amorphous In-Ga-Zn oxide (In:Ga:Zn = 3:1:1), O atom (bonded to 1 In and 3 Zn; 3.60 Å from the defect) at an O vacancy holding one H (charge -1; as H on metal; the missing O was bonded to 2 In and 2 Zn; nearest metals Ga at 1.6 Å, In at 1.6 Å, Zn at 2.1 Å, Ga at 3.2 Å and Zn at 3.4 Å) | r²SCAN (remark: not checked against measurements; a learned potential made the glass; it may ionize in a larger cell; metals trap two of the electrons, and in HSE06 such forms are almost never as stable as charge +1; without the cell's charged background, about 0.2 eV higher per unit of positive charge; with the core hole its sign may differ) | O 1s binding energy shift without final-state effects, relative to the O average in the defect-free film -0.09 eV | initial-state ΔBE(O 1s) vs. the same atom without the defect -0.10 eV
amorphous In2O3, O atom (neighbours In at 2.13 Å (which has 5 O), In at 2.24 Å (5 O), In at 2.29 Å (5 O), In at 2.52 Å (6 O); 2.71 Å from the defect) at an O vacancy (charge +2; the missing O was bonded to 3 In; nearest metals In at 2.2 Å, In at 2.4 Å, In at 2.6 Å, In at 3.2 Å and In at 3.6 Å) | r²SCAN (remark: not checked against measurements; a learned potential made the glass; without the cell's charged background, about 0.2 eV higher per unit of positive charge; with the core hole its sign may differ) | O 1s binding energy shift without final-state effects, relative to the O average in the defect-free film 0.46 eV | initial-state ΔBE(O 1s) vs. the same atom without the defect 0.41 eV
amorphous In-Ga-Zn oxide (In:Ga:Zn = 1:1:4), O atom (bonded to 2 Ga and 1 Zn; 2.79 Å from the defect) at an O vacancy holding one H (charge +1; as H on metal; the missing O was bonded to 1 Ga and 2 Zn; nearest metals Ga at 1.7 Å, Zn at 1.9 Å, Zn at 2.9 Å, Ga at 3.4 Å and Zn at 3.4 Å) | r²SCAN (remark: not checked against measurements; a learned potential made the glass; without the cell's charged background, about 0.2 eV higher per unit of positive charge; with the core hole its sign may differ) | O 1s binding energy shift without final-state effects, relative to the O average in the defect-free film 0.30 eV | initial-state ΔBE(O 1s) vs. the same atom without the defect 0.16 eV
underdense amorphous InGaZnO4 of density 5.24 g/cm³, O atom (bonded to 2 In, 1 Ga and 1 Zn; 3.35 Å from the defect) at an O vacancy holding two H (charge +2; as one H on metal and a hydroxyl; the missing O was bonded to 2 Ga and 2 Zn; nearest metals Ga at 1.8 Å, Ga at 1.9 Å, Zn at 2.6 Å, Zn at 3.4 Å and Zn at 3.6 Å) | r²SCAN (remark: not checked against measurements; a learned potential made the glass; includes a lasting rearrangement of the glass; without the cell's charged background, about 0.2 eV higher per unit of positive charge; with the core hole its sign may differ) | O 1s binding energy shift without final-state effects, relative to the O average in the defect-free film 0.07 eV | initial-state ΔBE(O 1s) vs. the same atom without the defect 0.06 eV